DFT results

HSE06 run on SiO2 on Si(111) (model 2), Si dangling bond (backed by three Si, a centre of the Pb family) near the interface, 1.6 Å into the Si from interface 1 (remark: one site in one model; this method failed its lab check) finished: vertical CTL (0 → -1) referenced to the Si VBM = 1.31 eV, lattice relaxation energy following the vertical 0 → -1 transition = 0.38 eV, vertical CTL (-1 → 0) referenced to the Si VBM = 0.43 eV, lattice relaxation energy following the vertical -1 → 0 transition = 0.50 eV, configuration coordinate displacement ΔQ for the 0/-1 transition = 3.1 amu^½ Å
HSE06 run on Si dangling bond back-bonded to two Si and one O near the HfSiO4/Si(001) interface, interface 2 (lower Si(001) face in contact with HfSiO4), 0.6 Å into the Si (remark: one site in one model; this method failed its lab check; includes rebonding) finished: vertical CTL (+1 → 0) referenced to the Si VBM = 0.85 eV, lattice relaxation energy following the vertical +1 → 0 transition = 0.48 eV, vertical CTL (0 → +1) referenced to the Si VBM = -0.15 eV, lattice relaxation energy following the vertical 0 → +1 transition = 0.52 eV, configuration coordinate displacement ΔQ for the +1/0 transition = 3.3 amu^½ Å
HSE06 run on N-vacancy defect near the interface between Si4O5N2 and Si(001), 0.6 Å deep on the Si side of interface 1, 3 Si bonds at the site (remark: one site in one model; the carrier is trapped on other atoms nearby; this method missed its lab check) finished: vertical CTL (0 → -1) referenced to the Si VBM = 0.77 eV, lattice relaxation energy following the vertical 0 → -1 transition = 0.34 eV, vertical CTL (-1 → 0) referenced to the Si VBM = 0.15 eV, lattice relaxation energy following the vertical -1 → 0 transition = 0.28 eV, configuration coordinate displacement ΔQ for the 0/-1 transition = 2.0 amu^½ Å